First-principles data

Compound  Case  Theory  Remark  Charge-state transition level (0/2-) referenced to the VBM [eV]  dε(0/-2)/dP, referenced to the VBM [meV/GPa]  Pressure coefficient of E$_{C}$ − ε(0/-2) [meV/GPa]
alpha-Al$_{2}$O$_{3}$  defect pair of a germanium dopant on an aluminum site and a magnesium dopant on an aluminum site, energetically preferred configuration in each charge state  DD-r2SCAN  the pair may not be bound; its two charges lie on unlike sites or axes; not checked against measurements  7.56  38  12